Calculated properties

r²SCAN+rVV10 predicts that the band of the symmetric Mo-Cl stretch of Cl bonded to Mo (one mode per cell) at the reacting site before the step N-MoCl4* + NH3 → N-MoCl3(NH2)* + HCl (earlier: MoCl5 binds at N-H and loses Cl as HCl; one surface proton had also moved) on (0001)-oriented β-Si₃N₄ with 6.0 NH₂ and 6.0 NH surface species per nm² (A_cell = 1.5 nm²) (remark: such values missed their lab check in r2SCAN+rVV10; less sure, as it couples to atoms that were held) has a harmonic frequency ω of 348 cm-1 and a harmonic wavenumber ν̃ of the deuterated analogue (D instead of H) of 349 cm-1.
DFT (PBEsol) gives the band of the antisymmetric Hf-Cl stretch of Cl bonded to Hf (2 modes per cell) at the reacting site after the step Si-H* + HfCl4 → Si-HfCl3* + HCl on Si(100)-(2×1) with the dangling bond of each dimer atom saturated by H (A_cell = 1.2 nm²) (remark: the product may have lower forms) an intensity-weighted band centre (harmonic) of 393 cm-1.
r2SCAN meta-GGA predicts that C_Si–Liᵢ in low quartz (silicon(IV) oxide) (charge 0, C1 symmetry, local vibrational mode: the 2nd highest of 3, mainly a stretch of O-C, in a phonon gap) (remark: its lab check passed, but had no case like this) has a harmonic frequency ω of 995 cm-1, a harmonic frequency with ¹³C substituted for ¹²C at the defect C atom of 977 cm-1 and a ¹⁸O-labelled mode wavenumber in the harmonic approximation (label replacing one ¹⁶O at 1.41 Å from the C of the defect) of 983 cm-1.